First-principles data

A pair made of a Sb monovacancy and a H interstitial defect in zinc-blende gallium antimonide (charge +2, atom: Sb with 4 Ga at 2.61 to 2.69 Å, 4.4 Å from the defect) was studied in PBEsol ΔSCF on r2SCAN geometries (remark: such values missed their lab check, which had only other elements; one k-point can split like atoms by about 0.3 eV), where its binding-energy shift of the Sb 3d photoemission peak from its position in the defect-free material equals 0.44 eV.

Within PBEsol ΔSCF on r2SCAN geometries, In on Ge's site next to Sb on Ge's site in diamond-cubic Ge (Fd-3m) (at the measured lattice, charge 0, atom: Sb with 3 Ge at 2.60 Å and 1 In at 2.74 Å, part of the defect) (remark: such values missed their lab check, which had only other elements; one k-point can split like atoms by about 0.3 eV) is found to have a Sb 3d core-level shift with respect to Sb_Ge in the +1 charge state of -0.50 eV.